Calculated properties

When Y2BiO3Cl3 (P21/m) is calculated with PBE0, the magnetic moment per atom is 0.0 μB per atom.
When Zn16PdTi15O48 (R3) is calculated with r2SCANh, the magnetic moment per atom is 0.0 μB per atom.
When Rb4NaCuO3 (C2/m) is calculated with r2SCAN+rVV10, the magnetic moment per atom is 0.0 μB per atom.
We ran DFT (r2SCAN) on FeCoSb (I4/m) and found that its magnetic moment per atom is 1.5 μB per atom.
We ran DFT (r2SCAN) on GaZrF7 (P21/c) and found that its magnetic moment per atom is 0.0 μB per atom.
When K2Na4(O2)3 (Pbca) is calculated with r2SCAN+rVV10, the magnetic moment per atom is 0.0 μB per atom.
We ran DFT (r2SCAN) on IrS2 (iridium disulfide) (Pnma) and found that its magnetic moment per atom is 0.0 μB per atom.
We ran r2SCAN+U on Sr2Ca3V3O13 (P21/m) and found that its magnetic moment per atom is 0.0 μB per atom.